[TASK on r²SCAN geometries] GaP (F-43m), antiphase boundary on (110), after sliding sideways from the ideal structure, under 2% compressive biaxial strain in the plane, repeated every 30 Å (remark: not checked against measurements): theoretical band gap without the fault = 1.984 eV